revPBE+D3(BJ) run on β-cristobalite silica (space group I-42d), (110) face, 7.1 Å thick (remark: doubtful: it includes the strain energy of another functional's geometry) finished: specific surface energy = 1.93 J/m²; vs experiment: SiO2 (amorphous): mean surface energy = 0.259 J/m² (296 K, surface in air, HF solution calorimetry)
DFT (PBEsol) run on monoclinic Ti2Ni2GeSi (space group P21/m), (010) face, 7.3 Å thick finished: specific surface energy = 2.64 J/m²
PET-OMat-S (machine-learned potential) run on orthorhombic LaPt2GeSi (space group Pmm2), (010) face, 10.8 Å thick finished: specific surface energy = 0.91 J/m²
WC run on orthorhombic TiPtNiAl3 (space group Amm2), (010) face, 5.8 Å thick (remark: doubtful: it includes the strain energy of another functional's geometry) finished: specific surface energy = 1.94 J/m²
MACE-MPA-0 (machine-learned potential) run on Y2CdZrO6 (space group P21/c), (001) surface, 8.6 Å film finished: specific surface energy = 1.15 J/m²
DFT-LDA run on tetragonal BeZnO2 (space group I-42d), (110) face, 7.5 Å thick (remark: doubtful: it includes the strain energy of another functional's geometry) finished: specific surface energy = 1.76 J/m²
DFT (PBEsol) run on alpha-GeTe (space group R3m), (11-20) surface, 4.2 Å film (remark: doubtful: it includes the strain energy of another functional's geometry) finished: specific surface energy = 0.30 J/m²
Tersoff (force field) run on SiC2 (space group P-3m1), (11-20) surface, 5.8 Å film finished: specific surface energy = 0.93 J/m²
DFT (PBE) run on tetragonal Ta3Mo3N4 (space group P4mm), (110) face, 4.3 Å thick finished: specific surface energy = 1.92 J/m²
PBE+D3(BJ) run on monoclinic Li3Mg2 (space group C2/m), (100) face, 7.2 Å thick (remark: doubtful: it includes the strain energy of another functional's geometry) finished: specific surface energy = 0.99 J/m²
DFT (PBE) run on monoclinic Rh3Co2Al5 (space group C2/m), (100) face, 12.0 Å thick finished: specific surface energy = 2.21 J/m²
DFT-LDA run on 6H-ZnS (space group P63mc), (10-10) surface, 4.3 Å film finished: specific surface energy = 1.02 J/m²
DFT (PBEsol) run on C14 Be2V (space group P63/mmc), (10-10) face, 11.3 Å thick finished: specific surface energy = 3.02 J/m²
DFT (PBEsol) run on rock salt yttrium nitride, (110) face, 20.8 Å thick (remark: doubtful: it includes the strain energy of another functional's geometry) finished: specific surface energy = 2.31 J/m²
DFT (PBE) run on orthorhombic hafnium germanate (space group Cmmm), (100) face, 9.8 Å thick finished: specific surface energy = 0.91 J/m²
DFT (PBEsol) run on rhombohedral yttrium orthoaluminate (space group R-3c), (11-20) face, 10.5 Å thick finished: specific surface energy = 1.44 J/m²
rev-vdW-DF2 run on orthorhombic sodium magnesium fluoride (space group Pnma), (001) face, 10.7 Å thick (remark: doubtful: it includes the strain energy of another functional's geometry) finished: specific surface energy = 0.73 J/m²
SevenNet-l3i5+D3(BJ) (machine-learned potential) run on cubic hafnium silicate (space group F-43m), (110) face, 8.8 Å thick finished: specific surface energy = 1.55 J/m²
DFT (PBEsol) run on monoclinic HfTiGe2Si2 (space group C2), (100) face, 4.4 Å thick finished: specific surface energy = 1.54 J/m²
r2SCAN meta-GGA run on monoclinic TiGeSi (space group C2/c), (100) face, 6.4 Å thick finished: specific surface energy = 1.69 J/m²
DFT (PBE) run on WC-type molybdenum mononitride, (11-20) face, 8.6 Å thick finished: specific surface energy = 1.85 J/m²
WC run on orthorhombic tantalum pentoxide (space group Cmmm), (010) face, 13.0 Å thick (remark: doubtful: it includes the strain energy of another functional's geometry) finished: specific surface energy = 0.78 J/m²
DFT (PBE) run on tetragonal Ca3CdO4 (space group P4/mmm), (110) face, 11.9 Å thick (remark: doubtful: it includes the strain energy of another functional's geometry) finished: specific surface energy = 0.69 J/m²
PBE+D3(BJ) run on CaFCl (space group P63/mmc), (11-20) surface, 3.9 Å film (remark: doubtful: it includes the strain energy of another functional's geometry) finished: specific surface energy = 0.55 J/m²